First-principles data

formula, space group, system, theory, remark, result
rutile GeO2, P42/mnm, interstitial As, DD-RSH-CAM, a lower state may be missing; this method missed its lab check, lowest stable charge 0.00 e
gas-phase reaction Ir(MeCp)(chd) → Ir(chd) + MeCp, -, "chd: 1,3-cyclohexadiene", r²SCAN-D4//PBE0-D3(BJ), not checked against measurements, bond dissociation enthalpy at 298 K 489.1 kJ/mol
the gas-phase reaction Si(OCH3)3(CH2CH2CH3) + Si(NH2)4 → Si(NH2)3(NHSi(OCH3)2(CH2CH2CH3)) + CH3OH, -, second reactant: a molecular model of an amino group; surface modeled: silicon nitride, ωB97X-D3(BJ), -, Si-N distance (new bond in the first product) 1.71 Å; Si-N Mayer bond order (new bond in the first product) 1.17; Hirshfeld charge on the Si at the reaction site in the first product 0.50 e; H-O distance (new bond in the second product) 0.96 Å; H-O Mayer bond order (new bond in the second product) 0.98
hydrogenated amorphous carbon (a-C:H) with 36% H (modelled as C96H54), -, "one H2 molecule, at one cell's lowest site, centred 2.41 Å from the nearest atom of the undisturbed glass, closest contact H to H 2.23 Å", rev-vdW-DF2 on r²SCAN+rVV10 geometries, not checked against measurements; the glass is a bond-switching model, "solution energy (from the free gas, negative if bound) -0.10 eV"